Computed values

crystal, space group, case, theory, remark, shortest Cl–Cl distance [angstrom], shortest Cl–Co distance [angstrom], shortest Cl–Si distance [angstrom], shortest Co–Co distance [angstrom], shortest Co–Si distance [angstrom], shortest Si–Si distance [angstrom]
CoSi2, Fm-3m, "randomly placed Cl atoms on Co sites, 5.8 per 100 lattice sites, or 17% of the Co sites", PBEsol, many defects may have changed form on relaxing; not fully relaxed, 2.69, 2.28, 2.10, 3.52, 2.17, 2.31